1. rhombohedral PdNi in R-3m, neutral Pd-site vacancy (V_Pd), 32-atom host supercell, Ni-rich regime: PBE formation energy E_f 1.51 eV
2. hcp Ti, (0001) slab, slab thickness = 4.6 Å: PBEsol average nearest-neighbour interatomic distance 2.629 angstrom, z_max − z_min of the slab's atomic positions 2.028 angstrom, closest atom–atom distance 2.629 angstrom
3. orthorhombic ordered Cd0.75Zn0.25Te0.5Se0.5 in Cmm2: SevenNet-0 (machine-learned potential) volume per atom 31.3 A^3/atom
4. orthorhombic NbW in Cmmm: LDA lattice parameter a 3.186 angstrom, unit-cell parameter b 4.493 angstrom, lattice constant c 4.517 angstrom, mass density 14.21 g/cm³, average nearest-neighbour interatomic distance 2.754 angstrom, closest atom–atom distance 2.754 angstrom
5. monoclinic ordered Ge0.25Si0.75 in P2/m, (001) slab, 6.7 Å layer with hydrogen surface passivation: r2SCAN IP 4.76 eV
6. HgGeSb2 in R3m, (11-20) surface, 4.5 Å film: PBEsol γ_surf 0.29 J/m^2
7. 4H-SiC in P63mc, (10-10) surface, 8.0 Å film, hydrogen-capped: PBEsol CBM depth below vacuum 2.37 eV
8. rhombohedral ordered Cd0.5Hg0.5S0.5Te0.5 in R3m, (11-20) slab, slab thickness = 6.7 Å: r2SCAN calculated lowest direct bandgap 1.280 eV